Calculated properties

r2SCAN+rVV10 with independent particles and HSE06's gap predicts that trigonal Sc2MoO6 (scandium molybdenum oxide) (P312) has an IPA optical dielectric constant of 5.50, an Abbe number of 13.8, a polarization anisotropy of the absorption onset of 0.13 eV, a maximum theoretical power conversion efficiency (PCE) of a solar absorber layer 500 nm thick of 1.2 % and an absorption coefficient at 589 nm of 0.00 per μm.
r2SCAN meta-GGA gives tetragonal silver aluminum telluride (P-4m2) a density of 5.27 g/cm³, an energy relative to the most stable decomposition products of 30 meV per atom and an atomisation energy per atom of 3.16 eV per atom.
r2SCAN+rVV10 gives tetragonal Se4 Si1 Zn2 (I-4) an electron Fröhlich coupling constant α of 0.44, a Fröhlich polaron binding energy for electrons of 13.3 meV, an average energy of the polar LO modes of 31 meV and an ε_static (polaron model input) of 9.4.
HSE06 with spin-orbit coupling predicts that monoclinic S4 Si1 Sn2 (P21) has a difference between the direct and fundamental band gaps (HSE06+SOC) of 0.24 eV and a HSE06 band gap reduction due to spin-orbit coupling of 0.10 eV.